First-principles data

RPBE//rev-vdW-DF2 predicts that CCCHCHCHCO* → CCHCHCHCC* + O* on Cu(111) has an energy barrier for the surface reaction from the adsorbed initial state of 1.91 eV.
r2SCAN gives full-Heusler LiPd2Ge (at the r2SCAN equilibrium geometry) (remark: the lattice has imaginary phonons at 295 K in one or more functionals) a ρ₀ × λ, isotropic constant electron mean free path of 7.85 ×10⁻¹⁶ Ω m².
TASK on r2SCAN geometries gives ZnO (P63mc) with Mo on 2.78% of the Zn sites (1.2×10²¹ cm⁻³) (periodic array of neutral dopants, at the undoped r2SCAN lattice, site symmetry 3m, no spin-orbit coupling) (remark: not checked against measurements; the Fermi level is uncertain; dopant states pin the Fermi level, so the carrier count is an estimate) a penetration of the Fermi level into the conduction band of 1.450 eV.
LAK on r2SCAN geometries gives an O atom (bonded to 3 Zn; to 1 Ga and 3 Zn without the defect; 2.31 Å from the defect) at an O vacancy holding one H (charge +1; as H on metal; the missing O was bonded to 2 Ga and 2 Zn; nearest metals Ga at 1.8 Å, Zn at 2.1 Å, Ga at 2.4 Å, Zn at 2.6 Å and Ga at 3.4 Å) in amorphous Ga-Zn mixed oxide with a molar Ga-to-Zn ratio of 2:1 (remark: such values missed their lab check; a learned potential made the glass) a ¹⁷O QCC (C_Q) of 4.77 MHz.
r2SCAN+rVV10 gives a Pca2_1 HfO2 (011) slab in vacuum (8 cation layers) (polarization along c, NH3 adsorbed on both sides, 3 per side per 37 Å² surface cell) (remark: not checked against measurements) an average cation–NH2 bond length for 2-fold coordinated NH2 on the positive polar surface of 2.29 angstrom, an average Bader charge of NH2 coordinated to 2 cations on the positively polarized surface of -0.64 e, a mean Bader charge of NH3 bound to no cations (at the polarization's positive face) of 0.01 e, a ⟨d(M–NH3)⟩ for NH3 bound to 1 cation on the P+ face of 2.35 angstrom, a mean q_Bader of NH3 bound to 1 cation (P+ surface) of 0.06 e and an average bond length of 3-fold coordinated O at the positive polar surface of 2.10 angstrom.
HSE06 on r2SCAN geometries predicts that an O atom (bonded to 1 In, 1 Ga and 2 Zn; 3.71 Å from the defect) at interstitial H (charge -1; as a hydroxyl; nearest metals Zn at 2.6 Å, In at 2.6 Å, In at 2.7 Å, Ga at 3.0 Å and In at 3.4 Å) in amorphous InGaZnO4 (cooled at 270 K/ps) (remark: such values missed their lab check; a learned potential made the glass; metals trap two of the electrons, and in HSE06 such forms are almost never as stable as charge +1; the sign means little, as η is near 1) has a ¹⁷O QCC (C_Q) of -3.61 MHz.
LAK on r2SCAN geometries gives a Zn atom (bonded to 5 O; 3.31 Å from the defect) at an O vacancy (charge 0; the missing O was bonded to 1 In, 1 Ga and 1 Zn; nearest metals Ga at 1.7 Å, In at 1.8 Å, Zn at 2.5 Å, Zn at 3.3 Å and Zn at 3.5 Å) in amorphous 1:3:6 indium-gallium-zinc oxide (remark: such values missed their lab check; a learned potential made the glass; the sign means little, as η is near 1) a ⁶⁷Zn NQCC (C_Q) of 22.3 MHz.
transition-state theory on HSE06-D3(BJ)//r2SCAN+rVV10 gives the reaction O-H* + Hf(NMe2)4 → O-Hf(NMe2)3* + HNMe2 (Hf(NMe2)4 = tetrakis(dimethylamido)hafnium) at a full inhibitor layer of bis(dimethylamino)dimethylsilane (bound by SiMe2(NMe2)2 + H* → SiC4H12N* + C2H7N; 2.1 per nm²) on amorphous SiO2 with 4.1×10¹⁴ OH/cm² (lateral cell area 1.45 nm², under 10 Pa of gas) (remark: not checked against measurements; one patch of a glass that a learned potential made; the slab has a lower form; with estimated vibrations) an Arrhenius activation energy for reaction from the adsorbed state (250 °C) of 0.63 eV, a log10 of the forward rate constant from the adsorbed state (s⁻¹) at 250 °C of 5.2, a log10 of the reverse rate constant in s⁻¹ at 250 °C of 3.9 and a lg of the reactive collision probability at the surface at 250 °C of -7.6.
r2SCAN+rVV10 gives the reaction SiH3Cl(g) → SiH3* + Cl* (dissociative adsorption; the two halves go to facing atoms of two dimer rows) at whichever two nearby dimer atoms give the lowest path (bare Si and bare Si) on clean Si(001)-2×1 (2.36 nm² cell) (remark: this method missed its lab check on barriers; a state with two lone dangling bonds may have a lower, spin-polarized form; no saddle was found; the barrier from the intact adsorbed state is unknown) an activation barrier relative to the start of the reaction pathway of 0.00 eV.
scalar-relativistic Hartree-Fock predicts that the He–B pair (neutral atoms, isolated) (lowest-energy electronic solution found, vs. two non-interacting atoms) (remark: not checked against measurements) has a pair interaction energy at an interatomic distance of 2 Å of 0.346 eV, a pair interaction energy at an interatomic distance of 2.2 Å of 0.192 eV, a pair interaction energy at an interatomic distance of 2.4 Å of 0.104 eV and a pair interaction energy at an interatomic distance of 2.6 Å of 0.056 eV.
r2SCAN+rVV10 gives a surface Ti atom (bonded to 8 Si, and to O of the adsorbate; level with the adsorbate-free surface's top heavy atom; one of 2 alike) beside intact adsorbed acetylacetone (enol) on bare C54-TiSi2(001) (coverage 0.64 per nm²) (remark: the thin slab distorts; the surface is metastable, as it has a lower form) a minimum bond distance r_min(Ti–Si) of 2.59 angstrom, a d_max(Ti–Si) of 2.87 angstrom and an interatomic distance of the Ti-O bond (substrate to adsorbate) of 2.15 angstrom.
r2SCAN+rVV10//rev-vdW-DF2 gives the splitting of W(CH2)(CH3)5* into W(CH3)5* and CH2* on the tetragonal WSi2(112) surface with silicon as the outermost layer (remark: the same calculation in rev-vdW-DF2 missed its lab check; the surface itself rearranges; the barrier may be far too high, as the path may not begin at the reactant's lowest pose; no saddle, as the path falls straight to the products) an E_max(proposed path) − E(adsorbed reactant) of 0.16 eV.